Calculated properties

crystal  system  functional  remark  net Bader charge of the niobium atom under attack [e]  AIM charge on the departing oxygen atom [e]  Bader charge on the attacking H atom of the molecule [e]  net Bader charge on the transferring H [e]
Nb2O5 in non-crystalline form  reaction Nb-O + H2 → Nb-H + H-O of one molecule with one Nb-O bond, state: product, site: one 3.99 Å bond selected for low TS energy, attacked Nb neighbours: 6 O, leaving O neighbours: 2 Nb, angles to the bond at O: 55°, 167°  r2SCAN+rVV10  a learned potential made the glass; other bonds change too; reducing the cations instead may be far more favourable; the attacked bond doesn't fully break  2.71  -1.24  -0.39  0.66